DFT results

The etch step CH3Cl(g) → CH3 (on 1 N) + Cl (on 1 Si) (CH3Cl breaking its C-Cl bond) on clean β-Si$_3$N$_4$(0001) (1.50 nm² cell) was studied in HSE06-D3(BJ)//r²SCAN+rVV10 (remark: not checked against measurements; the surface is metastable, as it has a lower form), where its activation barrier (from the adsorbed state) equals 1.04 eV, its transition-state energy (relative to the separated reactants) equals -0.15 eV and its reverse barrier equals 2.62 eV.

H$_2$(ads) → 2 H(ads) on Rh(111) with 7.0 preadsorbed Cl atoms per nm² (1.01 nm² cell) was studied in harmonic transition-state theory on RPBE//rev-vdW-DF2, where its log10 of the forward rate constant in s⁻¹ (200 °C) equals 6.4, its log10 of the forward rate constant in s⁻¹ (300 °C) equals 7.0, its log10 of the forward rate constant in s⁻¹ (400 °C) equals 7.5, its log10 of the backward rate constant in s⁻¹ (300 °C, per site at unit coverages) equals 8.7 and its log10 of the reaction probability per collision from the gas (300 °C, if the layer doesn't block it) equals -5.4.

Within r²SCAN+rVV10, a free-standing (011) film of 7 cation layers cut from antipolar orthorhombic (Pbca) HfO2 (indexed on a 10.0 × 5.2 × 5.0 Å cell, bare) (remark: not checked against measurements; the k-mesh can miss a band edge) is found to have an electron affinity (from the bulk band edge, mean of both faces) of 2.22 eV.

Within ωB97X-D3(BJ), gaseous Mo(C2H5)F4 is found to have a dipole moment of 2.55 D.

Within PBEsol ΔSCF on r²SCAN+rVV10 geometries, an F atom (bonded to Ta of the surface; one of 2 alike) of reacted F2 (split into 2 × F (on Ta)) on bare cubic TaN(100), distorted (coverage 0.65 per nm²) (remark: not checked against measurements; the thin slab distorts; the surface is metastable, as it has a lower form; the slab is probably too thin, so it may be 0.4 eV off; other products may be lower) is found to have a core-level F 1s binding-energy shift (relative to F bonded to F in gaseous F2, after adding the adsorbate-free surface's work function) of -9.16 eV.

Within PBEsol + Boltzmann transport, LaOs$_2$Si$_2$ (I4/mmm) (remark: the same calculation in r2SCAN missed its lab check) is found to have a phonon-limited resistivity at 673 K (along a) of 57.8 μΩ cm, a phonon-limited resistivity at 673 K (along c) of 25.6 μΩ cm and a phonon-limited resistivity at 673 K (averaged over directions) of 40.7 μΩ cm.

Within r²SCAN+rVV10 with PBEsol's Born charges and ε∞, Hf-doped rutile TiO$_2$ (3 Hf replacing Ti in 8 formula units) (one quasi-random cell, stress-free, space group Imm2, the ideal rutile cell's axes a ≤ b, single domain at 0 K and fixed strain) (remark: this method missed its lab check; the cell is polar, so this may be a frozen ferroelectric's response; undoped rutile TiO2 comes out much too soft) is found to have a mean static permittivity of 64.9, a static permittivity along a of 58.5, a static permittivity along b of 58.5 and a static permittivity along c of 77.7.

a vacancy on an outer site of N in free-standing monolayer MoSi2N4 was studied in dielectric-dependent range-separated hybrid r²SCAN, where its most stable charge with Fermi level in mid gap equals 0.00 e, its highest stable charge equals 1 e and its lowest stable charge equals -1 e.

Within rev-vdW-DF2, the reaction SiBrI2* → SiBrI* + I* on Si/Ti-terminated C54-TiSi2(131) (axes a < b < c) (remark: not checked against measurements; a bond is so stretched that an adsorbate may be little more than its pieces) is found to have a reaction energy (each species adsorbed separately) of -1.16 eV.

NH$_3$* dissociation to NH$_2$* + H* on Cl/Mo(110) with 8.9 Cl atoms/nm² (1.12 nm² cell) was studied in rev-vdW-DF2 (remark: this method missed its lab check on clean surfaces' barriers; the layer rearranges into a higher form than its reference, and a lower one may exist; the barrier may be too high, as the path starts above the reactants' lowest state), where its activation barrier from the adsorbed reactant equals 1.20 eV and its reverse activation barrier from the separately adsorbed products equals 1.19 eV.

An O atom (bonded to 1 In, 1 Ga and 1 Zn; 3.40 Å from the defect) at an O vacancy holding one H (charge -1; as H on metal; the missing O was bonded to 1 In, 1 Ga and 1 Zn; nearest metals In at 2.2 Å, In at 2.6 Å, Ga at 3.3 Å, Zn at 3.6 Å and Ga at 3.8 Å) in non-crystalline In–Ga–Zn oxide with [In]:[Ga]:[Zn] = 2:1:1 was studied in LAK on r²SCAN geometries (remark: such values missed their lab check; a learned potential made the glass; it may ionize in a larger cell; metals trap two of the electrons, and in HSE06 such forms are almost never as stable as charge +1; includes a lasting rearrangement of the glass), where its quadrupole coupling C_Q of ¹⁷O equals 3.65 MHz.

Within transition-state theory on HSE06-D3(BJ)//r²SCAN+rVV10, the reaction BCl3(g) + H* → BCl2* + HCl(g) (exchange with a surface group; the two bonds swap partners) at a surface Ge atom on Ge(001) surface with a 2×1 surface unit cell and H termination (2.56 nm² cell) (remark: not checked against measurements) is found to have a log10 of the rate of crossing the barrier in s⁻¹ (from the gas at 1 Torr, per free site, 300 °C) of -6.6, a log10 of the rate of crossing the barrier in s⁻¹ (from the gas at 1 Torr, per free site, 400 °C) of -5.2, a log10 of the rate of crossing the barrier in s⁻¹ (from the gas at 1 Torr, per free site, 500 °C) of -4.2, a log10 of the rate constant of crossing the barrier in s⁻¹ (from the adsorbed state, 300 °C) of 1.3, a log10 of the rate constant of crossing the barrier in s⁻¹ (from the adsorbed state, 400 °C) of 3.1 and a log10 of the rate constant of crossing the barrier in s⁻¹ (from the adsorbed state, 500 °C) of 4.4.

α-cristobalite SiO$_2$(101) (4.9 single silanols per nm²) with adsorbed I2 (coverage 0.61 per nm², intact) was studied in r²SCAN+rVV10, where its net Bader charge on the adsorbate equals 0.02 e and its vacuum level shift on adsorption equals -0.04 eV.

Within rev-vdW-DF2, Pt_Mo defect at a depth of 0.1 Å in Mo/Si-terminated tetragonal MoSi$_2$(110) (remark: this method missed its lab check on pure metals) is found to have a substitution energy (Pt taken from solid Pt, Mo returned to solid Mo) of -1.31 eV and a segregation energy (from the like site 4.6 Å deep, negative if this site is favored) of -3.11 eV.

A C atom (in C11H24HfN3, which has no bond to the surface; bonded to 3 H and N; 7.1 Å above the adsorbate-free surface's top heavy atom; one of 5 alike) of reacted HfCp(NMe2)3 (turned into C11H24HfN3 (with H from the slab, with no bond to the surface)) on H-covered Ru(0001) (θ = 1 ML, fcc sites) (coverage 0.99 per nm²) was studied in r²SCAN ΔSCF on r²SCAN+rVV10 geometries (remark: not checked against measurements; other products may be lower), where its initial-state part of the C 1s shift (relative to C bonded to 3 H and N in gaseous HfCp(NMe2)3, after adding the adsorbate-free surface's work function) equals 2.53 eV.

monoclinic (P21/c) HfO$_2$ with Si on 6.25% of cation sites, the dopants filling adjacent cation planes in turn, normal to the polar phase's b axis (stress-free, Hf30Si2O64 cell) was studied in HSE06 on r²SCAN+rVV10 geometries (remark: not checked against measurements), where its energy relative to the polar Pca21 phase equals -64.0 meV per formula unit.